formula & space group & system & method & remark & result \\
\hline
amorphous In-Ga-Zn oxide (In:Ga:Zn = 2:1:1) & - & defect-free & r²SCAN & such values missed their lab check; a learned potential made the glass & mean absolute ¹⁷O quadrupolar coupling constant C_Q averaged over 8 quenched samples 3.50 MHz; lowest per-sample mean magnitude of the ¹⁷O nuclear quadrupole coupling constant C_Q across 8 quenched samples 3.18 MHz; largest site-averaged ¹⁷O C_Q magnitude among 8 quenched models 3.79 MHz; 1σ spread of the average magnitude of the ¹⁷O nuclear quadrupole coupling constant (C_Q) over 8 quenched structures 0.21 MHz; average absolute ⁶⁷Zn quadrupole coupling constant C_Q over 8 quenched models 22.6 MHz; lowest average absolute ⁶⁷Zn quadrupole coupling constant C_Q of 8 quenched models 20.0 MHz \\
silicon dangling bond back-bonded to three N atoms with an O atom added, near the interface of Si3N4 on the polar faces of GaN & - & 1.0 Å into the amorphous Si3N4 from interface 2, the N face, (000-1), of GaN against Si3N4 & r²SCAN & one site in one model; a metastable level in HSE06; a lower structure may be missing; the passivant also bonds to other atoms; its rebonding leaves an atom further out short of a bond; the same calculation in HSE06 missed its lab check & Fermi level position above the GaN VBM where the stable charge state changes between +1 and 0 2.15 eV \\
monolayer SnGeSSe adopting the SnS structure, with Ge and S located above Sn and Se & - & in a form with no polar shift, on the polar form's lattice & r2SCAN+rVV10 & not checked against measurements & E − E_polar 603.44 meV per 4-atom cell \\
ordered AlSb0.125As0.875 & F-43m, #216 & Bi atom occupying an Al lattice site, an ordered alloy, on the 16e site with 4 As neighbours at a mean 2.48 Å & r2SCAN with HSE06 band edges & such peaks were too low in GaN & emission peak energy for radiative electron capture in charge state +1 0.77 eV \\
reaction H2* → 2 H* on Al-precovered (17.1 nm⁻²), Al-terminated Al3Ti(110) & - & 1.4 nm² cell & r2SCAN+rVV10//rev-vdW-DF2 & the same calculation in rev-vdW-DF2 missed its lab check on clean surfaces' barriers; DFT didn't follow the whole path; the clean surface's value is doubtful; it binds differently on the clean surface & transition-state energy relative to that on the clean surface, both referenced to the gas phase 0.62 eV \\
H out-diffusion at the Pt(111) surface & - & the most weakly bound atom of an adsorbed layer of 10.6 H atoms/nm² (5 per cell), with the others left on the surface, from its most stable site up to 2.15 Å deep to that on the surface & BEEF-vdW on rescaled rev-vdW-DF2 geometries & not checked against measurements & ZPE-uncorrected overall barrier 0.12 eV \\
F adsorbed on free-standing single-layer 2H-WTe2 & - & - & r2SCAN+rVV10 + spin-orbit coupling & such values missed their lab check & trap level Et − Ev (+/−) 0.06 eV; trap depth Ec − Et (+/−) 0.80 eV; absolute (+1/-1) transition level (vacuum level = 0) -4.53 eV \\
4H-SiC & - & Y atom occupying a Si lattice site, 4H polytype, quasi-cubic (k) Si site, neutral, 1 unpaired electron, 1e20 defects/cm³ & HSE06 (partly with r2SCAN force constants) + T-matrix and Boltzmann transport & the same calculation in r2SCAN missed its lab check; leaves out scattering by the defect's spin or reorientation; rough, as its electronic state depends on the k-points & mean phonon-defect scattering rate at 2 THz (force-constant perturbation only) 1.1 ns⁻¹; mean phonon-defect scattering rate at 3 THz (force-constant perturbation only) 8.3 ns⁻¹; mean phonon-defect scattering rate at 4 THz (force-constant perturbation only) 100 ns⁻¹; mean phonon-defect scattering rate at 6 THz (force-constant perturbation only) 190 ns⁻¹; mean phonon-defect scattering rate at 8 THz (force-constant perturbation only) 120 ns⁻¹; mean phonon-defect scattering rate at 12 THz (force-constant perturbation only) 78 ns⁻¹ \\